Computed values

- PbCd2Sn2SeTe4 [No. 65]: PBEsol atomic volume 29.1 Å³/atom
- Y2LuScO6 [P-6m2], N substituting for O (next to 3 Lu), 1 in 18: GAM (remark: doubtful: it includes the strain energy of another functional's geometry) substitution energy E_sub 5.41 eV
- Co3AgCu3 [R3m]: MS-PBEl density of states within about 0.2 eV of the Fermi energy 0.605 states/eV per atom, spin polarization around the Fermi energy -50.96 %, highest spin magnetic moment among all atomic sites 1.808 μ_B
- NiTi3S6 [No. 163]: r2SCAN+rVV10 density of states within about 0.4 eV of the Fermi energy 0.432 states/eV per atom
- Pt2SnHfS8 [No. 8], Bi_Sn, 1 in 4: PBEsol total spin moment m_s of the cell 1 μ_B, highest spin magnetic moment among all atomic sites 0.177 μ_B
- Hf3TiVN5 [R3m], neutral Hf vacancy (site 2 of 3), 40-atom cell: PBEsol density of states within about 0.4 eV of the Fermi energy 0.375 states/eV per atom, spin polarization around the Fermi energy 0.28 %, total spin moment m_s of the cell 0.102 μ_B, highest spin magnetic moment among all atomic sites 0.754 μ_B
- Pb2Cs2I3Br3 [No. 26]: PBEsol hole effective mass (harmonic mean over directions) 1.021 mₑ, formation energy referenced to the Pnma phases of CsPbBr3 and CsPbI3 11.71 meV/atom
- HfCu2SSe2 [No. 2], neutral S_Se (6-fold site), 24-atom cell, from the pure elements: PBEsol energy of formation -0.24 eV
- Pd7BiTe2 [I4/mmm], (100) surface, 8.7 Å film: r2SCAN+SOC density of states within about 0.2 eV of the Fermi energy 0.483 states/eV per atom
- Ge2Mg2SeS2Te [No. 8]: mBJ hole effective mass (harmonic mean over directions) 0.327 mₑ, optical transition energy (median) 3.592 eV
- A15 Mo3Ge [Pm-3n], Ni substituting for Ge, 12.5% Ni: LDA density of states within about 0.4 eV of the Fermi energy 0.520 states/eV per atom
- ZrSc2S3 [No. 194], neutral V_Zr, 36-atom cell: vdW-DF-C09 density of states within about 0.4 eV of the Fermi energy 0.497 states/eV per atom